Simulation summary

Q: What does r2SCAN+rVV10 give for NH3 adsorbed on a free monolayer of MoS2 (coverage 0.72 per nm², intact)?
A: The shortest nonbonded distance from N of the adsorbed species to S of the substrate surface is 3.30 Å and the maximum change in N–H bond length upon adsorption is 0.000 Å.